First-principles data

| formula | case | theory | remark | result |
|---|---|---|---|---|
| anatase TiO2 (I41/amd) doped with H on 1.56% of the O sites (9.1×10²⁰ cm⁻³) | periodically repeated neutral dopants, lattice constants fixed at the undoped r2SCAN values | DFT (r2SCAN) | not checked against measurements | spin-orbit correction to the Fermi energy measured from the conduction band minimum of the undoped host with rigid bands at the same electron density 0.000 eV |
| InAlP2 (P-4m2) with Zn on 3.12% of the Al sites (3.4×10²⁰ cm⁻³) | ordered alloy, periodic array of neutral dopants, at the undoped r2SCAN lattice | DFT (r2SCAN) | not checked against measurements | Δ(E_V − E_F) due to SOC for the undoped host with rigid bands at the same hole concentration p 0.024 eV |
| N-site-doped AlN (P63mc, [O]/([O]+[N]) = 6.25%, N_O = 3.0×10²¹ cm⁻³) | periodically repeated neutral dopants, lattice constants fixed at the undoped r2SCAN values | DFT (r2SCAN) | not checked against measurements | spin-orbit correction to the Fermi energy measured from the conduction band minimum of the undoped host with rigid bands at the same electron density 0.000 eV |
| aluminum-doped Zn2SnO4 (P4122) (Al on 3.12% of Zn sites, 7.7 × 10²⁰ Al atoms per cm³) | q = 0 dopants repeated periodically, site bonded to 6 O, r2SCAN lattice constants of the undoped host | DFT (r2SCAN) | not checked against measurements | spin-orbit correction to the Fermi energy measured from the conduction band minimum of the undoped host with rigid bands at the same electron density 0.000 eV |